Computed values

We ran HSE06 on the vacancy-Al pair (V$_\text{Ga}$–Al$_\text{Ga}$) in alpha-GaN (charge -2, spin 1/2, about C1 symmetry, nucleus: Ga with 4 N at 1.92 to 1.97 Å, 1.92 Å from the atom with the most spin) and found that its quadrupole coupling eQVzz/h of ⁶⁹Ga is 14.2 MHz, its field-gradient asymmetry η is 0.25, its net spin on the atom (in its Voronoi cell) is -0.005 electrons, its net s spin on the atom (in its PAW sphere) is -0.006 electrons, its net p spin on the atom (in its PAW sphere) is -0.011 electrons and its net d spin on the atom (in its PAW sphere) is 0.009 electrons.